1. bilayer of H-MoSTe (S-Mo-Te from the bottom) on WSe2 in AbA AbA stacking, anion positions in capital letters, lowest plane first, strained to remove the lattice mismatch: optB86b-vdW (remark: not checked against measurements) electrostatic potential of the top vacuum region relative to the bottom one 1370.7 mV
2. a 4-layer stack of BN in Ab Bc Cb Ac stacking, sites lettered from the bottom, anions in capitals: HSE06-D3(BJ) on r²SCAN+rVV10 geometries (remark: not checked against measurements) electrostatic potential of the top vacuum region relative to the bottom one 0.0 mV, P_2D (out of plane, positive upward) 0.000 pC/m
3. a parallel bilayer of H-MoTe2 in AbA BcB stacking, under a vertical pressure of 1 GPa, sites lettered from the bottom, anions in capitals: rev-vdW-DF2 (remark: not checked against measurements) electrostatic potential of the top vacuum region relative to the bottom one -72.7 mV, rigid-layer shear (C) mode frequency 19.2 cm^-1, interlayer breathing mode frequency in the rigid-layer approximation 29.7 cm^-1, E_VB(K) − E_(VB−1)(K) 87 meV, site-averaged interlayer electrostatic potential difference φ_upper − φ_lower -68.4 mV
4. a bilayer of α-In2Se3 (fourfold side down) in AbBcA BaAcB stacking, sites lettered from the bottom, anions in capitals: HSE06-D3(BJ) on r²SCAN+rVV10 geometries (remark: not checked against measurements; a layer's own planes slip at some shifts, so it may keep its form only by symmetry) electrostatic potential of the top vacuum region relative to the bottom one -2770.3 mV
5. monolayer WSSe (Se-W-S from bottom to top) on monolayer MoSe2 with AbA BcB stacking, anion positions in capital letters, lowest plane first, strained to remove the lattice mismatch: HSE06-D3(BJ) on r²SCAN+rVV10 geometries (remark: not checked against measurements) electrostatic potential of the top vacuum region relative to the bottom one -747.5 mV
6. a bilayer of α-In2Se3-type In2S3 (fourfold side down) on α-In2Se3-type In2S3 (fourfold side up) in AcBbA BcCaB stacking, sites lettered from the bottom, anions in capitals: HSE06-D3(BJ) on r²SCAN+rVV10 geometries (remark: not checked against measurements; a layer's own planes slip at some shifts, so it may keep its form only by symmetry) electrostatic potential of the top vacuum region relative to the bottom one 22.3 mV